Simulation summary

We ran GGA-PBEsol on WCrO6 in No. 123 and found that its formation energy from the elements is -1.71 eV atom⁻¹.
We ran DFT-LDA on Hf3W3Al2C4 in P-3m1 (remark: doubtful: it includes the strain energy of another functional's geometry) and found that its formation energy from the elements is -0.48 eV atom⁻¹.
When SrNdZnTaO6 in F-43m is calculated with LAK (remark: not the ground state; doubtful: it includes the strain energy of another functional's geometry), the formation energy from the elements is -2.98 eV atom⁻¹.
We ran GGA-PBE on ScAlO3 in No. 161 and found that its formation energy from the elements is -3.20 eV atom⁻¹.